When an In atom (bonded to 6 O; 2.57 Å from the defect) at interstitial H (charge -1; as a hydroxyl; nearest metals In at 2.6 Å, In at 2.6 Å, Ga at 2.7 Å, Ga at 2.8 Å and In at 2.8 Å) in low-density amorphous InGaZnO4 (5.24 g/cm³) is calculated with HSE06 on r²SCAN geometries (remark: such values missed their lab check, which had only other elements; a learned potential made the glass; metals trap two of the electrons, and in HSE06 such forms are almost never as stable as charge +1; the sign means little, as η is near 1), the indium-115 quadrupolar coupling C_Q is -253 MHz.
When the gas-phase abstraction Ir(EtCp)(chd) + OH → Ir(cyclo[CH2CHCHCHCHCH])(EtCp) + H2O (chd: 1,3-cyclohexadiene) is calculated with transition-state theory with Eckart tunneling on r²SCAN-D4//ωB97X-D3(BJ) (remark: not checked against measurements; part of the path wasn't followed, so the barrier may be higher; overstated, as the saddle lies below the reactants), the log₁₀[k∞(100 °C)/(cm³ molec⁻¹ s⁻¹)] is -9.3, the log₁₀[k∞(200 °C)/(cm³ molec⁻¹ s⁻¹)] is -9.2, the log₁₀[k∞(300 °C)/(cm³ molec⁻¹ s⁻¹)] is -9.2 and the log₁₀[k∞(400 °C)/(cm³ molec⁻¹ s⁻¹)] is -9.2.